{"formula": "titanium dibromide", "sg": "P-3m1, no. 164", "xc": "r2SCANh", "maximum atomic magnetic moment μ_max [μB]": 1.59, "magnetisation μ0M [T]": 0.00, "energy change from FM to the most stable non-FM ordering [meV per magnetic atom]": -26}